Simulation summary

rocksalt nickel oxide by DFT (PBE) (remark: not the ground state) -> volumetric mass density 6.635 g/cm3 [observed: density 6.81 g/cm³]
rhombohedral BiCuO2 (No. 166) by DFT (PBE) -> ΔH_f -0.52 eV/atom
orthorhombic hafnium silicate (HfSiO4) (No. 46), uniaxially strained by +0.5% along [100] by DFT (PBE) -> longest Hf–X distance (X = first-shell neighbor) 1.953 angstrom, mean transverse strain ε_trans -0.148 %
CsKAgGaCl6 (P42/mmc) by PET-OMat-S (machine-learned potential) (remark: without LO-TO splitting) -> highest phonon wavenumber at q = 0 (without LO–TO splitting) 271 cm-1
HfVS4, sheet by DFT (PBEsol) -> net spin moment 0.17 Bohr magnetons per atom
rhombohedral chromia (Cr2O3) (No. 167), uniaxially strained by -2.25% along [0001] by DFT-LDA -> net spin moment 0.00 Bohr magnetons per atom
Mn2Ni4ZnGe (C2/m), -2.4% uniaxial strain along [001] by MACE-MPA-0 (machine-learned potential) -> average volume per atom 12.1 Å³ per atom
orthorhombic ordered Hf0.5Zr0.5O2 (No. 59), uniaxially strained by -1% along [100] by DFT (PBE) -> E_strained − E_unstrained 0.807 meV per atom, uniaxial tensile stress (negative in compression) -2.158 GPa
rhombohedral As2SeTe2 (No. 160) by PBE+D3(BJ) -> K_0 52 GPa
hexagonal ordered TaAs0.5P0.5 (No. 187) by MACE-MPA-0 (machine-learned potential) -> polycrystalline shear modulus in the Voigt-Reuss-Hill approximation 111.8 GPa, VRH-averaged elastic modulus E 281.0 GPa, C11 296.0 GPa, C12 126.3 GPa, C13 130.5 GPa, C33 376.3 GPa
WSi3C4 (P3m1) by PET-MAD-S 1.6 (machine-learned potential) -> K_0 224 GPa
hexagonal gallium(II) sulfide (GaS) (No. 194), initially NiAs-type by PBE+D3(BJ) -> density of electronic states g(E) within roughly 0.2 eV on either side of the Fermi level 0.300 states/eV per atom, average electron speed at the Fermi level 7.514 10⁵ m/s, relative energy E_rel (reference: P-6m2 structure) 208.5 meV per atom
TiMoS4 (P-6m2) by DFT-LDA -> average volume per atom 17.2 Å³ per atom
HfRu2N3 (P-3m1) by PET-MAD-S 1.6 (machine-learned potential) -> average volume per atom 10.2 Å³ per atom
cubic perovskite cesium calcium chloride, under biaxial strain of +1.5% in the (110) plane by DFT-LDA -> calculated E_gap 5.15 eV
hexagonal ordered W0.5Mo0.5S2 (No. 187), uniaxially strained by +2.4% along [11-20] by PBE+D3(BJ) -> lattice parameter c 12.06 angstrom, volumetric mass density 6.415 g/cm3, mean distance to the closest neighbouring atom 2.396 angstrom, shortest S–neighbor distance in the first coordination shell 2.393 angstrom, longest S–X distance (X = first-shell neighbor) 2.419 angstrom, mean transverse strain ε_trans -0.430 %